Calculations on CuAu-ordered Ga<sub>0.5</sub>Al<sub>0.5</sub>As with r2SCAN meta-GGA yield an ε<sub>∞</sub> (r2SCAN) of 9.66.

With a symmetry test for polarity (on r2SCAN's structure), we obtain for Ba2BiSbO6 [R-3] an intrinsic ferroelectric switching field E<sub>sw</sub> of 0 MV/cm.